compound, space group, system, functional, result
HgZn3SeTe3, R3m, -, hybrid DFT (HSE06), theoretical E_g^dir 0.715 eV; hole effective mass (harmonic mean over directions) 0.212 m_0
GeSi5, P3m1, -, DFT (LDA), theoretical E_g^dir 1.386 eV
FrRb2Ag3Sb2, R-3m, -, B1WC, theoretical E_g^dir 1.978 eV
Cd5STe4, R3m, "uniaxial strain ∥ [1-100]: +1.6%, transverse dimensions constant", MN12-SX, theoretical E_g^dir 1.001 eV
Ca2ZrTiO6, C2/m, lattice parameters set to Sr2ZrTiO6 values, AM05, theoretical E_g^dir 2.686 eV
TeAsBr, P3m1, -, r²SCAN+D3(BJ), theoretical E_g^dir 1.184 eV
cristobalite-type aluminum phosphate, I-4, -, B1WC, theoretical E_g^dir 7.507 eV
Cs5AuO2Se, P4/mmm, lattice parameters set to Cs5AuO2Te values, GW (G0W0 from HSE06), theoretical E_g^dir 2.503 eV
Ba2ZnF6, P-3m1, +0.75% axial strain in the [0001] direction, mBJ, theoretical E_g^dir 7.568 eV
SrW2O6, C2/m, -1% biaxial strain in the (001) plane, HISS+SOC, theoretical E_g^dir 3.114 eV; elastic strain energy 2.958 meV per atom; mean biaxial stress (tension positive) -3.405 GPa
Hf3PtS3Se5, P3m1, +2% biaxial strain in the (0001) plane, HISS+SOC, theoretical E_g^dir 1.853 eV
Mg2GaBiO6, R3, -, QSGW, theoretical E_g^dir 4.000 eV